DFT-HSE06 gives a Si atom (bonded to 3 O at 1.61 to 1.63 Å and 1 Si at 2.32 Å; bonded to the added O; 1.3 Å into the amorphous SiO2 from the interface) at a Si dangling bond (backed by two O and one Si) with added OH (charge 0; 1.6 Å into the amorphous SiO2 from the interface) in a stack of SiO2/Si(110) stack (remark: one small model of the interface) a q_IAO(Si) in the ground state of 1.50 e.

DFT-HSE06 gives a Si atom (bonded to 3 O at 1.62 to 1.63 Å and 1 Si at 2.37 Å; 1.2 Å from the defect's centre; 5.2 Å into the amorphous SiO2 from the interface) at an O vacancy (charge 0; 5.7 Å into the amorphous SiO2 from the interface) in a stack of a-SiO2 on a-InGaZnO4 (model 2) (remark: one small model of the interface) a q_IAO(Si) in the ground state of 1.40 e.

DFT-HSE06 gives a Si atom (bonded to 2 O at 1.62 Å and 2 C at 1.78 to 1.91 Å; 2.6 Å from the defect's centre; 0.2 Å into the amorphous SiO2 from the interface) at Si on C's site (charge 0; 2.0 Å into the 4H-SiC from the interface) in a stack of SiO2/4H-SiC(11-20) (remark: one small model of the interface) a q_IAO(Si) in the ground state of 1.43 e.